DFT results

According to LDA, Ba2F2Fe2OSe2 in I4/mmm has a density of states within about 0.4 eV of the Fermi level of 0.456 states/eV per atom, a spin polarisation near the Fermi level of -74.10 % and a largest spin moment on one atom of 3.451 μB.